Computed values

A defect pair of a substitutional Nb impurity at the Hf site and a substitutional Mg impurity at the Hf site in monoclinic HfO₂ (charge 0, spin 1/2, about C1 symmetry, nucleus: O with 1 Mg at 2.17 Å and 2 Hf at 2.17 to 2.23 Å, with the most spin) was studied in PBEsol on HSE06 geometries (remark: this charge is never the stable one), where its isotropic ¹⁷O hyperfine coupling a equals -21.3 MHz, its axial ¹⁷O hyperfine coupling b (A∥ = a + 2b) equals -87.4 MHz, its quadrupole coupling eQVzz/h of ¹⁷O equals -9.58 MHz and its net spin on the atom (in its Voronoi cell) equals 0.600 electrons. Within HSE, Si on Zr's site next to Ti on Zr's site in monoclinic ZrO2 (P21/c) (charge -1, spin 1/2, about C1 symmetry, nucleus: O with 1 Si at 1.65 Å, 1 Ti at 2.03 Å and 1 Zr at 2.10 Å, 2.03 Å from the atom with the most spin) is found to have an isotropic ¹⁷O hyperfine coupling a of 2.69 MHz, an axial ¹⁷O hyperfine coupling b (A∥ = a + 2b) of -1.07 MHz, a quadrupole coupling eQVzz/h of ¹⁷O of 2.02 MHz, a field-gradient asymmetry η of 0.50, a net spin on the atom (in its Voronoi cell) of 0.007 electrons and a net p spin on the atom (in its PAW sphere) of -0.003 electrons.